DFT results

compound & symmetry & method & photon energy at which absorption reaches 1 per μm [eV] \\
\hline
LiLuC & F-43m & r2SCAN+D4 with independent particles and r2SCAN+D4's gap, where absorption reaches 1 per μm & 1.07 \\